Calculated properties

clean (111) surface of platinum, reaction BuSH → SBu* + H* (by S-H scission; BuSH = butanethiol), 1.07 nm² of surface per supercell by r2SCAN+rVV10 (remark: its electronic state is in doubt) => S–H separation at the saddle point for the bond that breaks 1.91 Å, lower bound on the magnitude of the imaginary vibrational frequency at the transition state 210 cm^-1, ΔZPE‡ relative to the separated reactants -0.12 eV
bare TiC(100), reaction BuSH → SBu* + H* (by S-H scission; BuSH = butanethiol), 1.21 nm² cell by r2SCAN+rVV10 => S–H separation at the saddle point for the bond that breaks 1.59 Å, lower bound on the magnitude of the imaginary vibrational frequency at the transition state 859 cm^-1, ΔZPE‡ relative to the separated reactants -0.10 eV
clean (0001) surface of ruthenium, reaction EtSH → C2H5S* + H* (EtSH = ethanethiol), 1.01 nm² of surface per supercell by r2SCAN+rVV10 => S–H separation at the saddle point for the bond that breaks 1.42 Å, lower bound on the magnitude of the imaginary vibrational frequency at the transition state 109 cm^-1